Computed values

YGe2SbTe5 [P3m1], neutral Te-on-Sb antisite, 36-atom cell by DFT (LDA) (remark: doubtful: the moment doesn't fit the electron count, so bands are partly filled on this k-mesh) → total magnetization of the cell 0.554 μB, largest local magnetic moment (spin contribution) 0.198 μB
Al1 In1 N8 Y6 [C2/m], C substituting for N (C_N) (site 3 of 4), 12.5% C doping by DFT-PBE → total magnetization of the cell 0.991 μB, largest local magnetic moment (spin contribution) 0.321 μB
Al1 N3 Sc2 [P21/m], Zn substituting for Al (Zn_Al), site fraction 1/4 by DFT-PBE (remark: doubtful) → total magnetization of the cell 0.000 μB, largest local magnetic moment (spin contribution) 0.000 μB
Pb2ZrTiO6 [Pmm2], N substituting for O (next to 2 Ti), 1 in 24 by DFT-r2SCAN → total magnetization of the cell 1 μB, largest local magnetic moment (spin contribution) 0.587 μB
Mg2ZnO3 [C2/c], Li substituting for Zn, 1 in 6 by PBE+U+D3 (remark: doubtful) → total magnetization of the cell 0.402 μB, largest local magnetic moment (spin contribution) 0.051 μB
Li1 Na1 Nb2 O6 [R3], F substituting for O (F_O) (site 2 of 2), 8.33% F doping by DFT-PBEsol → total magnetization of the cell 1.001 μB, largest local magnetic moment (spin contribution) 0.359 μB
Sb2Se3 [Pnma], Ti substituting for Sb (6-fold site), 12.5% Ti by DFT-PBE → total magnetization of the cell 1 μB, largest local magnetic moment (spin contribution) 0.621 μB
cotunnite-type tin(II) chloride [Pnma], Ga substituting for Sn (Ga_Sn), site fraction 1/8 by r2SCAN+rVV10 → total magnetization of the cell 1 μB, largest local magnetic moment (spin contribution) 0.414 μB
Y2Sc3AlN6 [C2/m], neutral N interstitial, 36-atom cell by DFT-r2SCAN (remark: doubtful) → total magnetization of the cell 1 μB, largest local magnetic moment (spin contribution) 0.174 μB
MgZnO2 [Pmmn], Na substituting for Mg (site 2 of 2), 25% Na by DFT-r2SCAN → total magnetization of the cell 1.002 μB, largest local magnetic moment (spin contribution) 0.166 μB
Hf1 O6 Pb2 Ti1 [Pmm2], Nb substituting for Ti (Nb_Ti), site fraction 1/4 by r2SCAN+rVV10 → total magnetization of the cell 1 μB, largest local magnetic moment (spin contribution) 0.162 μB
zinc-blende AlP [F-43m], neutral Al vacancy, 54-atom cell by DFT-PBE (remark: doubtful: the moment doesn't fit the electron count, so bands are partly filled on this k-mesh) → total magnetization of the cell 1.248 μB, largest local magnetic moment (spin contribution) 0.117 μB
Ge1 N8 Si5 [I-4], neutral vacancy on the Si sublattice (V_Si) (site 2 of 2), simulation box of 28 atoms by DFT-r2SCAN → total magnetization of the cell 4 μB, largest local magnetic moment (spin contribution) 0.501 μB
Se6 Sn2 Ti1 [P-3m1], As substituting for Se (As_Se) (site 3 of 3), site fraction 1/24 by DFT (LDA) (remark: doubtful: the moment doesn't fit the electron count, so bands are partly filled on this k-mesh) → total magnetization of the cell 0.652 μB, largest local magnetic moment (spin contribution) 0.244 μB
cubic KTO, neutral vacancy on the Ta sublattice (V_Ta), simulation box of 40 atoms by LAK → total magnetization of the cell 5 μB, largest local magnetic moment (spin contribution) 0.550 μB
Mo3 Te8 W1 [P-6m2], neutral vacancy on the Te sublattice (V_Te) (site 4 of 4), simulation box of 36 atoms by DFT-r2SCAN → total magnetization of the cell 2 μB, largest local magnetic moment (spin contribution) 0.621 μB